## W3Mo [R-3m], (0001) surface, 5.5 Å film
DFT-PBEsol results
remark: doubtful: it includes the strain energy of another functional's geometry
surface energy: 3.7 J/m2

## Ni3S4 [I41/amd], Ga substituting for Ni (6-fold site), 1 in 12
DFT-PBEsol results
lattice constant a: 6.624 Å
lattice constant c: 9.370 Å
mean distance from the doped site to its 6 nearest neighbours: 2.375 Å
change in volume per atom: 2.030 %

## AlGa₂InO₆ [R3], Zn atom occupying an In lattice site (ZnIn), 1 out of 4
DFT-PBE results
net spin moment of the cell: 0.990 μB
largest spin moment on one atom: 0.077 μB

## GaS, I substituting for S in a sheet, 1 in 18
DFT-PBE results
remark: doubtful
work function: 4.1 eV

## Ga₅InAsP₂Sb₃ [Cm]
DFT-r2SCAN results
remark: doubtful: it includes the strain energy of another functional's geometry
energy of mixing from InGa5As3Sb3 and InGa5P3Sb3 in the Cm structure: -0.572 meV/atom

## Zr2GeSiO8 [I-4], neutral Si-on-Zr antisite (site 1 of 2), 24-atom cell
DFT-r2SCAN results
computed widest gap near the Fermi level: 3.350 eV
computed gap between filled and empty levels: 3.350 eV

## IrCo2 [Immm], (100) surface, 3.9 Å film
DFT-PBE results
remark: doubtful
computed band gap: 0.0 eV

## TiNb2Al9 [C2/m], neutral C interstitial, 36-atom cell, from the pure elements
DFT-PBEsol results
defect formation energy: 0.8 eV

## MnRuAs [P-62m]
DFT-PBE results
energy of formation: -0.2 eV/atom

## ZnMgSi₂O₆ [R3], vanadium atom occupying a Si lattice site (site 1 of 2), 1 out of 8
DFT-PBEsol results
net spin moment of the cell: 1 μB
largest spin moment on one atom: 0.761 μB

## zinc-blende SnC [F-43m], (110) surface, H-terminated 3.6 Å slab
HSE06@PBE results
computed band gap: 3.8 eV

## In₂PBr [Pmn2₁]
DFT (LDA) results
bulk modulus: 21 GPa